[DFT-HSE06] ZrHfO4 in Pc, No. 7, Sr_Hf-V_O complex, polar orthorhombic phase, Hf and Zr in alternate (001) planes, charge +1, spin 1/2, on the O site with 2 Hf and 1 Zr at a mean 2.11 Å, about C1 symmetry, nucleus: Zr with 7 O at 2.07 to 2.26 Å, 2.07 Å from the atom with the most spin (remark: this charge is never the stable one): quadrupolar coupling constant of ⁹¹Zr = -26.4 MHz, η = 0.79, Voronoi spin population of the atom = -0.007 electrons, s-projected spin magnetization within the atom's PAW sphere = -0.002 electrons, integrated d spin density inside the atomic PAW sphere = -0.006 electrons
[PBEsol on HSE06 geometries] baddeleyite (ZrO2), Si_Zr-O_i complex, charge +1, spin 1/2, about C1 symmetry, nucleus: Zr with 7 O at 2.06 to 2.25 Å, 3.01 Å from the atom with the most spin (remark: the sign means little, as η is near 1): quadrupolar coupling constant of ⁹¹Zr = -22.6 MHz
[DD-PBE0 on HSE06 geometries] zircon-type ZrSiO4, La_Zr-V_O complex, charge 0, spin 1/2, about Cs symmetry, nucleus: Zr with 7 O at 2.06 to 2.26 Å, 3.17 Å from the atom with the most spin (remark: this charge is never the stable one): quadrupolar coupling constant of ⁹¹Zr = -46.3 MHz, Voronoi spin population of the atom = 0.048 electrons